compound  space group  system  method  remark  result
AlMoSb  -  (100)-oriented film, ≈9 Å thick, Al → In substitution at the outermost Al sites  DFT (PBEsol)  -  mean nearest-neighbour (NN) spacing 2.734 Å; thickness excluding van der Waals radii 7.997 Å; substituent–host NN distance in the slab 2.926 Å
orthorhombic Mn5FeGeGa  Amm2, #38  -  SevenNet-0 (machine-learned potential)  -  Debye temperature (elastic) 289.3 K
orthorhombic ordered Ga0.8Al0.2N  Imm2, #44  point defect C_N (next to 4 Ga), 1/25 substitution  TM  doubtful: it includes the strain energy of another functional's geometry  energy of substitution 3.57 eV
monoclinic BiZn3I3  Pm, #6  -  DFT (r2SCAN)  -  mean bond length at the Zn site for 2-fold coordination 2.626 Å